Calculated properties

Task: estimate the PBEsol on r2SCAN geometries result for vacancy-mediated migration of nickel in cubic TiRu (space group Pm-3m) (on Ti's site, paired with a vacancy of Ti) (remark: not checked against measurements).
Answer: solute-vacancy binding energy (positive if they attract) -0.25 eV